First-principles data

wurtzite indium antimonide, (11-20)-oriented surface, film 4.7 angstroms in thickness by SevenNet-l3i5 (machine-learned potential) -> surface energy 0.26 J/m2
In4N2PSb (No. 1), neutral nitrogen-site vacancy (V_N) (site 1 of 2), pure-element reservoirs, 32-atom supercell by GGA-PBE (remark: doubtful: it includes the strain energy of another functional's geometry) -> defect formation energy -1.41 eV
InGaTe2 (P63mc), sheet, 3 layers by HSE06@PBE -> calculated smallest direct gap 1.238 eV
black arsenic, 2D sheet, 5 monolayers by rev-vdW-DF2 (remark: doubtful) -> work function 4.52 eV; vs measured: As (R-3m): work function = 3.75 eV (flagged relatively uncertain, photoemission)
TiPBr, neutral P-on-Ti antisite in a sheet, 36-atom cell, from the pure elements by GGA-PBEsol -> defect formation energy 1.97 eV
stishovite (SiO2) (P42/mnm) by GGA-PBE -> energy of formation -2.62 eV/atom; vs measured: formation enthalpy = -874.4 kJ/mol (stishovite, 298 K)
ordered W0.5Mo0.5SeTe (No. 187) by rev-vdW-DF2 -> lattice constant a 3.413 Å, lattice constant c 13.61 Å
Ga2SeS (C2/m), sheet, 2 layers by HSE06@PBE -> calculated smallest direct gap 2.559 eV
CoNiCu (No. 44), (010)-oriented surface, film 8.8 angstroms in thickness by r²SCAN -> density of states within about 0.2 eV of the Fermi level 0.795 states/eV per atom, spin polarisation near the Fermi level -66.34 %, largest spin moment on one atom 2.038 μB
LiI (lithium iodide), (110)-oriented film, film thickness ~10 Å by HSE03 -> electron affinity 1.90 eV
ordered In0.8Al0.2Sb (No. 8), germanium atom occupying an indium lattice site (Ge_In) (site 1 of 4), 1 out of 12 by LDA (remark: doubtful: it includes the strain energy of another functional's geometry) -> substitution energy 0.81 eV
ordered Ba0.8Sr0.2, (100)-oriented film, roughly 11 Å in thickness, a {210} face of the cubic parent, outermost barium substituted with calcium by MS2 -> work function 2.56 eV
YNbO4 (yttrium niobate) (No. 13), (001)-oriented surface, film 10.5 angstroms in thickness by GGA-PBEsol -> surface energy 1.02 J/m2
ordered In0.25Ga0.75Se0.5S0.5 (No. 156), lead atom occupying a gallium lattice site (Pb_Ga) (next to 1 In and 3 Se), 1 out of 12 by GGA-PBE (remark: doubtful: the moment doesn't fit the electron count, so bands are partly filled on this k-mesh) -> calculated widest gap near the Fermi level 0.203 eV, calculated gap between filled and empty levels 0.000 eV
K2Sn2CTe (No. 156) by GGA-PBEsol -> lattice constant a 3.811 Å, lattice constant c 13.07 Å, density 4.598 g/cm³, mean distance to the nearest neighbour 2.808 Å, shortest distance between two atoms 2.307 Å
NaLiSeS (P3m1) by PET-OMat-S (machine-learned potential) -> highest zone-centre vibration of the computed cell 351.6 cm⁻¹